Computed values

C diffusion along the Σ3 (112)[1-10] symmetric tilt grain boundary in fcc Rh | r2SCAN (remark: this method missed its lab check) | ΔE for moving the solute from its most stable bulk Rh site to the segregation site (negative = downhill): -0.46 eV